formula & space group & system & method & nearest-neighbor distance of H at the dislocation core [Å] & Loewdin partial charge of the hydrogen atom at the dislocation core [e] & distance from the dislocation core center to the most stable site [Å] & ΔV/V (Voronoi) of its most favorable site in the clean core [%] \\
\hline
Au & #225 & hydrogen interstitial at an edge dislocation with Burgers vector b = 1/2⟨110⟩, Burgers vector 1/2⟨110⟩, line along ⟨112⟩, glide plane (111), one defect per 10.0 Å of line & PBEsol & 1.85 & -0.21 & 4.8 & 2.4 \\